HSE06 predicts that C9H10AgNO2 (011) [P21, no. 4] (terminated by a half layer of H, with H beneath, from the bulk band edges) has an ionisation energy of 5.83 eV.
r2SCAN predicts that α-strontium metatantalate (010) (terminated by a half layer of SrO2, with O beneath, from the bulk band edges) has an ionisation energy of 6.54 eV.
r2SCAN+rVV10 predicts that KLi2(OH)3 (100) [P21/m, no. 11] (H-terminated, with O beneath, from the bulk band edges) has an ionisation energy of 4.93 eV.
r2SCAN+rVV10 predicts that BaSrMgAsP (010) [Cmc21, no. 36] (Ba-terminated, with As beneath, from the bulk band edges) has an ionisation energy of 3.07 eV.
HSE06 predicts that YSc3O6 (001) [P21/m, no. 11] (O-terminated, with ScO beneath, from the bulk band edges) has an ionisation energy of 6.45 eV.
HSE06 gives the (010) surface of Ag2ZnI4 [Pmn21] (ending in 2 I over Zn, from the bulk band edges) an ionisation energy of 6.99 eV.
HSE06 gives high-temperature Ru2Ge3 (100) (terminated by a half layer of Ge, with Ge and 2 Ru beneath, from the bulk band edges) an ionisation energy of 4.50 eV.
r2SCAN+rVV10 predicts that Ca4MgTe5 (10-14) [R-3m, no. 166] (terminated by Te (out of CaTe), with Ca (out of CaTe), Te (out of CaTe), Ca (out of CaTe) and MgTe beneath, from the bulk band edges) has an ionisation energy of 5.59 eV.
r2SCAN+U+rVV10 gives the (11-1) surface plane of NiSb2F12 (nickel(II) hexafluoroantimonate) [P-1, no. 2] (terminated by 2 F, with 4 F beneath, from the bulk band edges) an ionisation energy of 10.41 eV.
HSE06 predicts that the (011) surface of C16H14FeN6S4 [P-1] (ending in S over C, H, HS, H, N, C, C2H, H, N and C4H, from the bulk band edges) has an ionisation energy of 5.80 eV.
r2SCAN gives Ba3Ho4O9 (10-11) [R32, no. 155] (O-terminated, with O and Ba beneath, from the bulk band edges) (remark: 4f levels left out) an ionisation energy of 4.78 eV.
HSE06 gives rutile zinc fluoride (100) [P42/mnm, no. 136] (F-terminated, with Zn beneath, from the bulk band edges) an ionisation energy of 10.54 eV.